1. PtSeTe(010) surface in P2₁/m, #11, 3.9 Å thick layer: r2SCAN meta-GGA (remark: doubtful: it includes the strain energy of another functional's geometry) surface energy per unit area 0.64 J m-2
2. Cu₂GeS₃(010) surface in Imm2, #44, 22.1 Å thick layer: r2SCAN+SOC valence band maximum below the vacuum level 4.80 eV
3. Cd₅Hg₃S₄Se₄ in R3m, #160, P atom occupying a Se lattice site (site 2 of 4), substituted fraction x = 1/12: r2SCAN meta-GGA unit-cell parameter a 4.244 Å, c-axis lattice parameter 83.48 Å, average distance from the dopant site to its 4 nearest neighbors 2.465 Å, ΔV_atom/V_atom -0.721 %
4. TaNb7N5 in Amm2, neutral N vacancy (next to 6 Nb), 26-atom cell, from the pure elements: HSE06 hybrid DFT (remark: doubtful: it includes the strain energy of another functional's geometry) formation energy 2.50 eV
5. CoPt₃Ni₂Al₆ in C2/m, #12, Ge atom occupying an Al lattice site (next to 2 Co, 2 Ni and 4 Pt), substituted fraction x = 1/12: PET-OMat-S (machine-learned potential) (remark: not the ground state) substitution energy 1.66 eV
6. Sr₃ZnN in R3̄m, #166, Ni atom occupying a Zn lattice site, substituted fraction x = 1/7: DFT (PBEsol) substitution energy 1.12 eV
7. Y3Fe4Ga4 in I-42m, neutral Y vacancy, 33-atom cell: r2SCAN meta-GGA mean radial displacement of the defect's first coordination shell (positive outward) -0.087 Å, maximum displacement of a host atom from its unrelaxed position 0.903 Å
8. TiCoPtCu in Pmmm, #47, Au atom occupying a Pt lattice site, substituted fraction x = 1/8: DFT (PBEsol) DOS near EF (about ±0.4 eV) 0.586 states/eV per atom
9. Bi₄SnSiO₁₀ in Cm, #8: MACE-MPA-0 (machine-learned potential) B0 46 GPa
10. Cs₂RhF₄Cl₂(100) surface in I4/mmm, #139, 3.5 Å thick layer: PBEsol+SOC electron affinity (EA) 5.62 eV
11. Ni₅ZnP in P4/mmm, #123, Te atom occupying a P lattice site, substituted fraction x = 1/4: HSE06 hybrid DFT DOS near EF (about ±0.4 eV) 0.476 states/eV per atom
12. Ga₂AlAs₃ in I4̄m2, #119, Ge atom occupying a Ga lattice site, 1-in-10 doping, with -1.2% equibiaxial strain parallel to (001): SevenNet-0 (machine-learned potential) substitution energy 0.77 eV